Simulation summary

MgScRh (I4mm, no. 107) / DFT (PBEsol) / bulk modulus: 77 GPa
CsWBr6 (cesium hexabromotungstate(V)) (R-3m, no. 166) / SevenNet-l3i5 (machine-learned potential) / softest optical mode frequency at q = 0 (negative if unstable): 15.44 cm-1
Ba2CN2BrI (Cm) / DD-r2SCANH / theoretical Eg: 6.22 eV
K2CdBr2Cl2 (C2/m, no. 12) / HSE06 hybrid DFT / cell volume per atom: 31.4 Å³ per atom
Si4CGe3 (Amm2, no. 38) / SCAN / theoretical Eg: 0.00 eV
Sc4TiVCo6 (C2/m, no. 12) / r2SCAN+rVV10 (remark: doubtful) / average DOS within approximately ±0.4 eV of the Fermi level: 0.423 states/eV per atom / spin polarization near EF: 49.64 % / maximum local spin moment: 1.295 μB
Au4SnGe3As4 (P1, no. 1) / SevenNet-l3i5 (machine-learned potential) / S-wave velocity of the polycrystalline material: 1.280 km/s / Debye temperature derived from elastic moduli: 149.2 K
ordered KI0.25Cl1.75 (P1, no. 1) / r2SCAN meta-GGA (remark: doubtful) / mh* (harmonic average over directions): 0.939 m₀
ZrTa2MoB4 (Pmm2, no. 25) / DFT-LDA / average DOS within approximately ±0.2 eV of the Fermi level: 0.218 states/eV per atom
HfS2 (R-3m), +0.5% uniaxial strain along [0001] / HSE06+D3 / avg. transverse strain εT: -0.017 %
ZrRhSb (F-43m) / r2SCAN meta-GGA / bulk modulus: 149 GPa
Sr2Sn4Te5S (C2/m) / AM05 / cell volume per atom: 31.9 Å³ per atom
Cd2HgSeTeS (C2, no. 5) / PBEsol+D3(BJ) / mh* (harmonic average over directions): 0.104 m₀ / ΔE_mix vs. Imm2 Cd2HgSeTe2 and Imm2 Cd2HgSeS2: 2.850 meV/atom
Na2AgAuF8 (Fmmm) / MS0 (remark: doubtful) / average electron effective mass: 2.21 m₀
B2NP (Pmn2_1, no. 31), at p = 6 GPa / DFT (PBEsol) (remark: doubtful: the gap is so narrow that the bands may be crossed or inverted) / theoretical Eg: 0.08 eV
KHBr2 (C2/c, no. 15), with the lattice vectors of KHI2 / DFT (PBEsol) (remark: without LO-TO splitting) / highest Γ-point phonon frequency: 1109 cm-1
NaLi3Be2S4 (Cm, no. 8), at p = 4 GPa / DSH / theoretical minimum direct band gap: 6.014 eV
HfZrRu2Sb2 (P-4m2), +1.2% uniaxial strain along [110] / r2SCAN meta-GGA / cell volume per atom: 20.9 Å³ per atom
NbW4Mo (C2/m, no. 12), at p = 4 GPa / LAK / average DOS within approximately ±0.2 eV of the Fermi level: 0.344 states/eV per atom
VPd3 (P4/mmm, no. 123) / vdW-DF3-opt2 / average DOS within approximately ±0.4 eV of the Fermi level: 1.006 states/eV per atom
MgTa2Ti (P4/mmm, no. 123) / HSE06 hybrid DFT / stiffness matrix element C44: 59.26 GPa
Y3CuPd2In3 (P-6, no. 174) / r2SCAN meta-GGA / average DOS within approximately ±0.4 eV of the Fermi level: 0.571 states/eV per atom / highest Γ-point phonon frequency of the simulation cell: 170.8 cm-1 / ΔE_mix vs. P-62m YCuIn and P-62m YPdIn: 6.946 meV/atom
AgCuAl2Te4 (I-42m) / DFT-LDA / cell volume per atom: 27.4 Å³ per atom
ordered Mg0.75Hg0.25Te (P-43m, no. 215) / PBEsol+D3 / cell volume per atom: 33.3 Å³ per atom
CaLaSi2 (Cmcm, no. 63) / HSE06 hybrid DFT (remark: without LO-TO splitting) / highest Γ-point phonon frequency: 378 cm-1
CoRh7 (Fm-3m, no. 225) / HISS (remark: not the ground state) / net magnetic moment μ: 0.43 μB per atom
ScPd5Si (P4/mmm, no. 123) / HISS / theoretical Eg: 0.00 eV
Ni2AuSn2 (P3m1) / HSE12 / bulk modulus: 135 GPa
ZnP2 (zinc diphosphide) (I4_122, no. 98) / PET-MAD-S 1.6 (machine-learned potential) / stiffness matrix element C44: 50.24 GPa / polycrystalline Poisson's ratio ν (Hill average): 0.225
Li2HfO3 (lithium hafnate) (Cmmm, no. 65) / DFT (PBEsol) (remark: without LO-TO splitting) / highest Γ-point phonon frequency: 641 cm-1
Ca2LaTaO6 (C2/m, no. 12), applied [100]–[010] shear of +1.12% / HSE06 hybrid DFT / theoretical minimum direct band gap: 4.830 eV
BeZn3S3Se (R3m, no. 160) / mBJ / average electron effective mass: 0.34 m₀